## PbBiScO$_6$ [P4$_2$nm]
r2SCAN+rVV10 results
density ρ: 7.81 g/cc
formation energy ΔE$_{cp}$ relative to the most competing phases: 18 meV atom⁻¹
cohesive energy per atom: 4.80 eV per atom

## GeSi$_8$C$_9$ [P31m]
r2SCAN+rVV10 results
modulus of rigidity: 197 GPa
E-modulus: 457 GPa

## Nd2WO6 [I41/acd]
r2SCAN results
modulus of rigidity: 49 GPa
E-modulus: 128 GPa

## Hg$_2$Mo$_3$Br$_8$ [P-1]
r2SCAN+rVV10 results
formation enthalpy: -0.6 eV per atom

## KCrO3F [P1]
r2SCAN results
net magnetic moment μ: 0.0 μ_B/atom

## Mn$_3$Nb$_7$O$_{14}$ [Cmcm]
r2SCAN results
density ρ: 6.04 g/cc
formation energy ΔE$_{cp}$ relative to the most competing phases: 22 meV atom⁻¹
cohesive energy per atom: 6.40 eV per atom
electronic density of states at the Fermi level N(E$_F$): 0.13 per eV per atom

## Li2MgHfO4 [P2/c]
r2SCAN results
formation enthalpy: -3.0 eV per atom

## YSn$_4$ [I4/m], (310) surface
r2SCAN results
remark: perhaps lowered by a distortion
surface energy: 0.5 J/m^2

## MnZr$_3$Se$_7$ [P-3]
r2SCAN+rVV10 results
modulus of rigidity: 28 GPa
E-modulus: 69 GPa

## Hf$_2$Sn [P6$_3$/mmc], (11-20) surface
r2SCAN results
electron work function: 4.2 eV

## LaThRu2 [I-4m2]
r2SCAN results
calculated band gap: 0.0 eV

## PaPt2In [Amm2]
r2SCAN results
formation enthalpy: -0.9 eV per atom

## LuGe$_2$ [I4$_1$/amd]
r2SCAN results
mean formation energy of a set of vacancies: 1.51 eV

## Y7TiGeW7O32 [P1]
r2SCAN+U results
modulus of rigidity: 68 GPa
E-modulus: 177 GPa

## ScMnCo2 [Fm-3m], (311) surface
r2SCAN results
electron work function: 3.4 eV

## Na$_3$Mg$_2$TaO$_6$ [C2/m]
r2SCAN results
density ρ: 5.00 g/cc
formation energy ΔE$_{cp}$ relative to the most competing phases: 7 meV atom⁻¹
cohesive energy per atom: 5.30 eV per atom

## Y3CuSiS7 [P63]
HSE06 results
calculated direct gap E$_g$^dir: 2.96 eV

## WC-type tantalum monoarsenide
r2SCAN results
atomic volume: 17 Å^3/atom

## Ni2W4O11Te2 [I4/mmm]
r2SCAN results
compression modulus: 138 GPa

## Ti$_2$W$_2$AlC$_3$ [R-3m]
r2SCAN results
compression modulus: 253 GPa

## Rb2MgCl4 [I4/mmm]
HSE06 results
atomic volume: 29 Å^3/atom

## NaBC$_7$ [P1]
r2SCAN results
formation enthalpy: -0.1 eV per atom

## BiGaCl$_4$ [P-4]
HSE06 results
calculated band gap: 2.4 eV

## BeSi$_4$O$_9$ [P4$_2$]
r2SCAN results
atomic volume: 13 Å^3/atom